formula  system  functional  remark  transition-state energy referenced to the vapor-phase reactant [eV]
the reaction SiH2I2* → SiHI2* + H* on Mo(110)  -  RPBE//rev-vdW-DF2  it probably has a faster way to split; only an estimate, as no saddle converged; a reactant or product has no intact minimum  -0.16
reaction N2H4* → 2 NH2* on Ru(0001) precovered with 1.3 (EtCp) per nm²  periodic surface cell of 1.59 square nanometres  RPBE//rev-vdW-DF2  any barrier to entering the layer is left out  -0.06